Calculated properties

When MoLuRa$_{2}$O$_{6}$ in Fm$\bar{3}$m is calculated with DFT (PBEsol) (remark: without LO-TO splitting), the maximum zone-center phonon frequency (no LO-TO splitting) is 748 1/cm.

When LaH$_{2}$Cl in R$\bar{3}$m is calculated with PET-OMat-S+D3(BJ) (machine-learned potential) (remark: without LO-TO splitting), the maximum zone-center phonon frequency (no LO-TO splitting) is 1124 1/cm.